| crystal | space group | case | functional | surface energy [J/m2] |
|---|---|---|---|---|
| Ce3Bi2S | Immm | (103) surface | r²SCAN | 0.5 |